First-principles data

At the EAM (force field) level, TiTaCo2 [P4/mmm] shows a bulk modulus of 145 GPa.

According to SevenNet-0 (machine-learned potential), VFeMnGeN [Fmmm] (remark: doubtful) has an energy of mixing from Fe2MnGeN and V2MnGeN in the I4/mcm structure of -2.157 meV/atom.

At the r²SCAN+rVV10 level, the (001) face of Y2NiN2 [I4/mmm] (11.9 Å thick layer) shows a work function of 2.46 eV.

According to HISS, the (110) surface of TiTaNiAu [P4mm] (6.7 Å film) (remark: doubtful: it includes the strain energy of another functional's geometry) has a surface energy of 2.29 J/m².

According to HSE06, NiRhAgCu3 [I4/mmm] has a calculated band gap of 0.00 eV.

At the HSE06 level, a neutral indium vacancy (V_In) in Sc3In2AlN6 [P-3m1] (vs. pure elements, 36 atoms/cell) (remark: doubtful: it includes the strain energy of another functional's geometry) shows a formation energy of 6.50 eV.

At the r²SCAN level, a (110) film of MnAl4 (about 9 Å thick ({210} on the underlying cubic axes), with In for the outermost Al) shows a net magnetic moment of 0.50 μB per atom.

At the r²SCAN level, a neutral interstitial nitrogen atom (N_i) in Zr3Pt2PdZn3 [P31m] (calculated in a cell of 27 atoms) shows a largest shift of a host atom of 0.380 Å.

At the HSE06 level, the (100) face of Sr2NbO4 [I4/mmm] (10.0 Å thick layer) shows a calculated band gap of 0.00 eV.

At the r²SCAN level, YScPd2Ga2 [P-3m1] shows a lattice constant a of 4.415 Å, a lattice constant c of 6.626 Å, a density of 7.217 g/cm³, a mean distance to the nearest neighbour of 2.713 Å and a shortest distance between two atoms of 2.549 Å.

At the GFN1-xTB (tight binding) level, a chlorine substitutional on sulfur (Cl_S) in TiS [P-6m2] (substituted fraction x = 1/27) shows a density of states within about 0.4 eV of the Fermi level of 2.998 states/eV per atom.

According to BEEF-vdW, Cd substituting for In in HfZrInAl [P4mm] (1 in 8) has a density of states within about 0.4 eV of the Fermi level of 0.683 states/eV per atom.

According to HSE06, a chromium substitutional on manganese (Cr_Mn) in TaMnB4 [P6/mmm] (substituted fraction x = 1/8) has a density of states within about 0.4 eV of the Fermi level of 0.185 states/eV per atom, a spin polarisation near the Fermi level of 3.88 %, a net spin moment of the cell of 0.304 μB and a largest spin moment on one atom of 3.238 μB.

According to HSE06, a neutral La vacancy in La2RuPt3As4 [P-4m2] (30-atom cell) has a density of states within about 0.4 eV of the Fermi level of 0.375 states/eV per atom.

At the HSE06 level, the (001) face of LaBiO4 [C2/c] (8.3 Å thick layer) shows a mean distance to the nearest neighbour of 2.109 Å, a distance between the film's outermost nuclei of 7.469 Å and a shortest distance between two atoms of 1.990 Å.

According to r²SCAN, HfTiCu [I4mm] has a lattice constant a of 3.057 Å, a lattice constant c of 10.82 Å, a density of 9.524 g/cm³, a mean distance to the nearest neighbour of 2.725 Å and a shortest distance between two atoms of 2.655 Å.